Simulation summary

r²SCAN+rVV10 predicts that zinc blende ZnO with Na on 4.17% of the cation sites and compensating vacancies on 2.08% of the O sites (stress-free, one quasi-random Zn46Na2O47 cell) (remark: not checked against measurements) has a lattice constant a of 4.560 Å.

r²SCAN gives zinc blende ZnS with Mg on 50% of the cation sites (stress-free, one quasi-random Zn24Mg24S48 cell) (remark: not checked against measurements) a lattice constant a of 5.526 Å.

PBEsol gives perovskite-type NaTaO₃ (biaxially strained (111) film, ε = -2%, space group P21/c, pseudo-cubic frame with a ≤ b ≤ c) (remark: not checked against measurements) a lattice constant a of 3.850 Å, a lattice constant b of 3.863 Å, a lattice constant c of 3.863 Å, a volume per formula unit of 57.39 Å³, a mean bond angle at the anions that join octahedra of 155.3 degrees and a largest deviation of a cell angle from 90° of 1.5 degrees.

PBEsol gives B4 GaN with 4.17% As occupancy of the anion site (Ga₄₈N₄₆As₂ supercell, zero stress) (remark: not checked against measurements) a lattice constant a of 3.215 Å and a lattice constant c of 5.237 Å.

PBEsol gives the layered hexagonal polymorph of AlN (kept unbuckled) with magnesium on 6.25% of the metal sites and 2.08% of the nitrogen sites vacant for charge balance (zero stress, one Al₄₅Mg₃N₄₇ special quasirandom structure (SQS)) (remark: not checked against measurements) a lattice constant a of 3.326 Å and a lattice constant c of 4.143 Å.

r²SCAN predicts that (Be, Zr) co-doped layered hexagonal GaN with 4.17% Be and 4.17% Zr on the cation sites, layers held flat (zero stress, one Ga₄₄Be₂Zr₂N₄₈ special quasirandom structure (SQS)) (remark: not checked against measurements) has a lattice constant a of 3.299 Å and a lattice constant c of 4.780 Å.

PBEsol predicts that a rutile TiO₂/HfO₂ (101) superlattice (unstressed stack of alternating 3- and 1-cation-plane slabs, Pc space group, ideal rutile coordinate system) (remark: not checked against measurements; the rutile cell can't hold a distortion that may lower it) has a lattice constant a of 4.651 Å, a lattice constant b of 4.665 Å, a lattice constant c of 3.012 Å, a volume per formula unit of 32.67 Å³ and a largest deviation of a cell angle from 90° of 0.2 degrees.

PBEsol gives rutile TiO2 with 2 Ga for Ti and 1 W for Ti in 16 formula units (lowest arrangement found, stress-free, space group Fmm2, the ideal rutile cell's axes a ≤ b) (remark: not checked against measurements) a lattice constant a of 4.601 Å, a lattice constant b of 4.601 Å, a lattice constant c of 2.943 Å, a volume per formula unit of 31.15 Å³ and a largest deviation of a cell angle from 90° of 0.4 degrees.